r2SCAN shifted to the HSE06 gap gives Li6AsP [P-6m2] a refractive index at long wavelengths of 2.53, an electronic permittivity of 6.41, a refractive index at 589 nm of 2.81, a birefringence at long wavelengths of 0.045, a birefringence at 589 nm of 0.094 and an onset of direct absorption at 1 per μm of 2.76 eV. r2SCAN+rVV10 shifted to the HSE06 gap predicts that C18H18ClNO [P-1] has a refractive index at long wavelengths of 1.79, an electronic permittivity of 3.21, a refractive index at 589 nm of 1.85, a birefringence at long wavelengths of 0.255, a birefringence at 589 nm of 0.318 and a Abbe number of 18.